CrNbO4 [I-4m2] by vdW-DF-C09 -> E_form -2.5 eV per atom